Simulation summary

MgTiTa₂O₈ (C2, No. 5), Bi at the Ti position (BiTi), 1 in every 4 substituted / PET-OMat-S+D3(BJ) (machine-learned potential) / energy of substitution: 6.8 eV
Ba₃Ru₂BiO₉ (P3̄m1, No. 164), N at the O position (NO) (next to 1 Ru), 1 in every 18 substituted / WC (remark: doubtful: it includes the strain energy of another functional's geometry) / energy of substitution: 3.3 eV
YCuAl (P31m, No. 157), In at the Al position (InAl), 1 in every 9 substituted / LDA (remark: doubtful: it includes the strain energy of another functional's geometry) / energy of substitution: 0.1 eV
Pb₇S₅Se₂ (C2/m, No. 12), In at the Pb position (InPb) (site 1 of 4), 1 in every 21 substituted / r2SCAN / energy of substitution: 0.7 eV
GeSb₂Se₂Te₂ (Cm, No. 8), S at the Te position (STe) (next to 3 Ge and 3 Sb), 1 in every 12 substituted / rVV10 / energy of substitution: -0.3 eV
tau-manganese aluminum (P4/mmm, No. 123), Ir at the Mn position (IrMn), 1 in every 16 substituted / HSE06 (remark: doubtful) / energy of substitution: -1.8 eV
CsYbS2 (P63/mmc), Cl substituting for S, 1 in 16 / r2SCAN (remark: doubtful) / energy of substitution: -1.9 eV
Pt₂Al (Pnma, No. 62), Zn at the Al position (ZnAl), 1 in every 8 substituted / N12 / energy of substitution: 1.2 eV
ZrMoS₄ (P3̄m1, No. 164), Br at the S position (BrS) (site 4 of 4), 1 in every 32 substituted / HSE06 (remark: doubtful: it includes the strain energy of another functional's geometry) / energy of substitution: 1.0 eV
RbMg₄Sb₃ (R3̄m, No. 166), Bi at the Mg position (BiMg) (4-fold site), 1 in every 16 substituted / HSE06 / energy of substitution: 2.3 eV
In₄Al₂NP₅ (Pm, No. 6), Si at the Al position (SiAl) (site 2 of 2), 1 in every 4 substituted / OFR2 (remark: doubtful: it includes the strain energy of another functional's geometry) / energy of substitution: 1.5 eV
Hf₂Ti₃N₄ (P3̄m1, No. 164), Zr at the Ti position (ZrTi) (3-fold site), 1 in every 12 substituted / HSE06 / energy of substitution: 0.3 eV
SrPt₃P (C2/m, No. 12), La at the Sr position (LaSr), 1 in every 6 substituted / HSE06 (remark: doubtful: the cells may differ in a second way, such as a distortion that only some of them made, so their differences needn't come from the stated change) / energy of substitution: -1.4 eV
Ni3Sn (P63/mmc), Y substituting for Sn, 1 in 6 / r2SCAN / energy of substitution: -0.1 eV
Tl₂PdCl₃Br (Amm2, No. 38), Pb at the Tl position (PbTl), 1 in every 8 substituted / PET-OMAD-S (machine-learned potential) / energy of substitution: -0.2 eV
Ni₂In₂Bi (P3m1, No. 156), Pb at the Bi position (PbBi), 1 in every 6 substituted / r2SCAN / energy of substitution: -0.2 eV
Sr₄OCl₆ (strontium oxychloride) (P6₃mc, No. 186), K at the Sr position (KSr) (10-fold site), 1 in every 16 substituted / PBEsol / energy of substitution: 4.2 eV
Sr₂MgIr₄Ge₃ (P4̄m2, No. 115), Zn at the Mg position (ZnMg), 1 in every 4 substituted / MACE-MPA-0 (machine-learned potential) / energy of substitution: 0.2 eV
NbMoN (P3m1, No. 156), Pb at the Nb position (PbNb), 1 in every 9 substituted / LDA (remark: doubtful: it includes the strain energy of another functional's geometry) / energy of substitution: 3.6 eV
Mg₂TiO₄ (magnesium orthotitanate) (P4₁22, No. 91), Au at the Mg position (AuMg) (4-fold site), 1 in every 8 substituted / PBEsol / energy of substitution: 7.3 eV
Ta4GaP (P4/mcc), Zn substituting for Ga, 1 in 4 / r2SCAN / energy of substitution: 0.6 eV
CaZr₃N₄ (P6₃/mmc, No. 194), Hf at the Zr position (HfZr) (site 2 of 2), 1 in every 18 substituted / OFR2 (remark: doubtful: it includes the strain energy of another functional's geometry) / energy of substitution: -0.2 eV
La2VIr4Si3 (P-4m2), Ge substituting for Si (5-fold site), 1 in 9 / HSE06 (remark: doubtful) / energy of substitution: 0.7 eV
CsNaTiO₃ (Cmcm, No. 63), Br at the O position (BrO) (6-fold site), 1 in every 24 substituted / HSE06 / energy of substitution: 3.1 eV
orthorhombic AgCNS, Bi at the Ag position (BiAg), 1 in every 8 substituted / PBEsol / energy of substitution: 1.3 eV
La₂AgSi₃ (Fmmm, No. 69), Ba at the La position (BaLa) (next to 4 Ag and 8 Si), 1 in every 8 substituted / r2SCAN / energy of substitution: 1.1 eV
CuSiO₃ (copper metasilicate) (Pmma, No. 51), Au at the Cu position (AuCu), 1 in every 6 substituted / r2SCAN+rVV10 (remark: not the ground state) / energy of substitution: 2.8 eV
ZnAl₃ (C2/m, No. 12), In at the Zn position (InZn), 1 in every 9 substituted / PBEsol / energy of substitution: 0.4 eV
B2 ruthenium aluminide (Pm3̄m, No. 221), Co at the Ru position (CoRu), 1 in every 16 substituted / PBEsol / energy of substitution: 0.1 eV
MoAl₅ (C2/c, No. 15), Mn at the Al position (MnAl) (next to 9 Al and 3 Mo), 1 in every 30 substituted / r2SCAN / energy of substitution: -0.1 eV
PdPtNi₂Ge₂ (P4mm, No. 99), Cu at the Pd position (CuPd), 1 in every 4 substituted / WC (remark: doubtful: it includes the strain energy of another functional's geometry) / energy of substitution: 1.3 eV
Sr₂Ca₃LaTe₆ (C2/m, No. 12), K at the Sr position (KSr), 1 in every 6 substituted / PBEsol / energy of substitution: 0.9 eV